α-cristobalite SiO2(101) with a single-silanol density of 4.9 nm⁻², band of the rock of CH3 bonded to Hf (the higher in wavenumber of 2 such; one mode per cell) at the reacting site after the step O-H* + Hf(MeCp)2Me(OMe) → O-Hf(MeCp)2Me* + MeOH, 1.6 nm² surface cell
functional: r2SCAN+rVV10
remark: not checked against measurements; the product may have lower forms
infrared intensity (per cell, field normal to the surface): 0.5 km/mol